DFT results

Formula & Symmetry & Theory & Result \\
\hline
LiGa$_{2}$O$_{3}$(OH) & Pm & DFT-r2SCAN & volume 9 Å³/atom \\
Li$_{4}$IrO$_{5}$ & I4/m & DFT-PBE & magnetization M 0.0 μ_B/atom \\